r2SCAN on HSE06 geometries gives a substitutional Ti impurity at the Si site in sinoite (Si2N2O) (charge -2, spin 1, about C1 symmetry, nucleus: Ti with 1 O at 1.91 Å and 3 N at 2.05 to 2.08 Å, part of the defect and with the most spin) (remark: transition-metal guests' couplings missed their lab check; this charge is never the stable one; the ground state is unsure; the orbital term is left out, and may be large; in a test radical the isotropic part was over 25% off the all-electron value) a dipolar hyperfine constant T for ⁴⁷Ti (A∥ = a_iso + 2T) of 5.07 MHz. DD-PBE0 on HSE06 geometries predicts that a vacancy on the O sublattice adjacent to a substitutional Ti impurity at the Hf site in m-HfO2 (charge -2, spin 1, on the O site with 4 Hf at a mean 2.20 Å, about C1 symmetry, nucleus: Ti with 6 O at 2.13 to 2.29 Å, part of the defect and with the most spin) (remark: transition-metal guests' couplings missed their lab check; the orbital term is left out, and may be large) has a dipolar hyperfine constant T for ⁴⁷Ti (A∥ = a_iso + 2T) of 3.20 MHz. PBEsol on HSE06 geometries predicts that a native O interstitial adjacent to a substitutional Ti impurity at the In site in bixbyite In2O3 in Ia-3 (charge 0, spin 1/2, on the In site with 6 O at a mean 2.19 Å, about C1 symmetry, nucleus: Ti with 7 O at 1.85 to 2.23 Å, part of the defect, 1.85 Å from the atom with the most spin) (remark: transition-metal guests' couplings missed their lab check; this charge is never the stable one; the orbital term is left out, and may be large) has a dipolar hyperfine constant T for ⁴⁷Ti (A∥ = a_iso + 2T) of 0.12 MHz. PBEsol on HSE06 geometries gives a substitutional Ti impurity in Si-I (charge -1, spin 1/2, about D2d symmetry, nucleus: Ti with 4 Si at 2.50 Å, part of the defect and with the most spin) (remark: transition-metal guests' couplings missed their lab check; sensitive to the k-mesh; the orbital term is left out, and may be large) a dipolar hyperfine constant T for ⁴⁷Ti (A∥ = a_iso + 2T) of 4.69 MHz. DD-PBE0 on HSE06 geometries gives a substitutional F impurity at the O site in rutile TiO2 in P42/mnm (charge 0, spin 1/2, about Cs symmetry, nucleus: Ti with 5 O at 1.98 to 2.04 Å and 1 F at 2.08 Å, with the most spin) (remark: hardly checked against measurements for such a metal; the orbital term is left out, and may be large) a dipolar hyperfine constant T for ⁴⁷Ti (A∥ = a_iso + 2T) of 12.0 MHz. r2SCAN on HSE06 geometries gives a substitutional Ti impurity at the Zr site in monoclinic ZrO2 (charge +1, spin 1/2, about C1 symmetry, nucleus: Ti with 7 O at 1.86 to 2.29 Å, part of the defect, 2.07 Å from the atom with the most spin) (remark: transition-metal guests' couplings missed their lab check; a lower, rearranged state exists; the orbital term is left out, and may be large; in a test radical the isotropic part was over 25% off the all-electron value) a dipolar hyperfine constant T for ⁴⁷Ti (A∥ = a_iso + 2T) of -0.25 MHz.